Calculations on Bi$_2$ZnTiO$_6$ (bismuth zinc titanate) [R3] with DFT (r2SCAN) yield a computed least direct gap of 3.26 eV.
Calculations on Cd2 Hg1 S3 [P3m1] with hybrid DFT (HSE06) yield a computed least direct gap of 1.45 eV.
Calculations on Ba2 La1 Nb1 O6 [C2/m] with hybrid DFT (HSE06) yield a computed least direct gap of 4.72 eV and a density of 6.23 g/cm³.
Calculations on Na2Sr2PbO5 [C2/m] with hybrid DFT (HSE06) yield a computed least direct gap of 2.85 eV.
Calculations on Ag1 Li1 S1 [Cmcm] with vdW-DF-cx yield a computed least direct gap of 2.14 eV.
With hybrid DFT (HSE06), we obtain for Cl4 O3 Ta2 [Pnma] a computed least direct gap of 4.15 eV.
Calculations on Ba1 Ge2 O6 Sr1 [C2/c] with hybrid DFT (HSE06) yield a computed least direct gap of 5.09 eV.
Calculations on F2 Ge1 I1 K1 [P2$_1$/m] with hybrid DFT (HSE06) yield a computed least direct gap of 3.99 eV.